Calculated properties

orthorhombic LaNi5P3 (Cmcm, #63) by DFT (r2SCAN) → total magnetic moment per atom 0.00 μ_B/atom
cubic Na16O7Pd (Fm-3m, #225) by DFT (r2SCAN) → total magnetic moment per atom 0.00 μ_B/atom